DFT results

Pb2HfZrO6 (Fm-3m) by r2SCAN meta-GGA -> volume 14 Å³ per atom
La2RhPt3Sn4 (P-4m2), at 2 GPa by DFT (PBEsol) -> volume 22 Å³ per atom
Ti-Mg compound Ti$_5$Mg$_2$ (C2/m) by DFT (PBEsol) -> volume 18 Å³ per atom
Co2PtCu4Al3 (P3m1) by BEEF-vdW (remark: doubtful) -> volume 15 Å³ per atom
barium aluminum tin oxide BaAl$_2$SnO$_6$ (P4/mmm), under 12 GPa pressure by DFT-LDA -> volume 10 Å³ per atom
vanadium titanium carbide VTi$_5$C$_6$ (C2/m) by PET-MAD-S 1.6 (machine-learned potential) -> volume 10 Å³ per atom
lead manganese fluoride PbMn$_2$F$_6$ (P$\bar{3}$1m), spin polarization neglected by r2SCAN meta-GGA -> volume 14 Å³ per atom
Sr-Li-Mg-In compound Sr$_6$LiMgIn$_4$ (C2/m) by r2SCAN meta-GGA -> volume 34 Å³ per atom
La-Ni-Al compound LaNiAl (P$\bar{6}$2m), ε$_{biax}$ = +1.6% in the (0001) plane by PET-OMAD-S (machine-learned potential) -> volume 20 Å³ per atom
ordered Mg$_{0.5}$Hg$_{0.5}$PbAs$_2$ (I$\bar{4}$) by MACE-MPA-0 (machine-learned potential) -> volume 30 Å³ per atom
Br$_2$ClCs$_2$IPt (Pm) by r2SCAN meta-GGA -> volume 43 Å³ per atom
Co$_8$MoNbRu$_4$W$_2$ (I4mm) by r2SCAN meta-GGA -> volume 12 Å³ per atom